Calculations on a surface W atom (bonded to 10 W, and to 2 C and Ru of the adsorbate; 0.1 Å above the adsorbate-free surface's top heavy atom) beside intact adsorbed Ru(EtCp)2 on W(110) (clean surface) (at a coverage of 0.88/nm²) with RPBE ΔSCF on r2SCAN+rVV10 geometries (remark: its lab check passed, but had no case like this; partly dissociated, with a bond stretched by over 18%) yield a W 4f7/2 binding energy shift relative to the substrate peak of 0.15 eV.